First-principles data

NdCoGa (space group Pnma) by DFT-r2SCAN -> mean atoms-in-molecules (AIM) charge on Nd 1.26 e, mean atoms-in-molecules (AIM) charge on Co -0.62 e, mean atoms-in-molecules (AIM) charge on Ga -0.64 e
monoclinic C12H7LaN2O7 (space group Cc) by r2SCAN+rVV10 -> mean atoms-in-molecules (AIM) charge on La 2.30 e, mean atoms-in-molecules (AIM) charge on C 0.58 e, mean atoms-in-molecules (AIM) charge on O -1.27 e, mean atoms-in-molecules (AIM) charge on N -1.33 e, mean atoms-in-molecules (AIM) charge on H 0.34 e
tetragonal La2Zr2O5Te2 (space group I4/mmm) by r2SCAN+rVV10 -> mean atoms-in-molecules (AIM) charge on La 1.88 e, mean atoms-in-molecules (AIM) charge on Zr 2.61 e, mean atoms-in-molecules (AIM) charge on O -1.35 e, mean atoms-in-molecules (AIM) charge on Te -1.11 e
monoclinic Sc2Pd2Ga3Ge (space group Cm) by DFT-r2SCAN -> mean atoms-in-molecules (AIM) charge on Sc 1.57 e, mean atoms-in-molecules (AIM) charge on Pd -1.13 e, mean atoms-in-molecules (AIM) charge on Ga -0.12 e, mean atoms-in-molecules (AIM) charge on Ge -0.50 e
rhombohedral HfNb2Cr8Al (space group R3m) by DFT-r2SCAN -> mean atoms-in-molecules (AIM) charge on Hf 1.27 e, mean atoms-in-molecules (AIM) charge on Nb 0.75 e, mean atoms-in-molecules (AIM) charge on Cr -0.45 e, mean atoms-in-molecules (AIM) charge on Al 0.80 e
monoclinic SrMg2Bi2 (space group C2/m) by r2SCAN+rVV10 -> mean atoms-in-molecules (AIM) charge on Sr 1.45 e, mean atoms-in-molecules (AIM) charge on Mg 1.50 e, mean atoms-in-molecules (AIM) charge on Bi -2.23 e
triclinic La2Ti3O9 (space group P-1) by DFT-r2SCAN -> mean atoms-in-molecules (AIM) charge on La 2.24 e, mean atoms-in-molecules (AIM) charge on Ti 2.28 e, mean atoms-in-molecules (AIM) charge on O -1.26 e
Ba6InSi2 (space group Immm) by DFT-r2SCAN -> mean atoms-in-molecules (AIM) charge on Ba 0.96 e, mean atoms-in-molecules (AIM) charge on In -2.02 e, mean atoms-in-molecules (AIM) charge on Si -1.63 e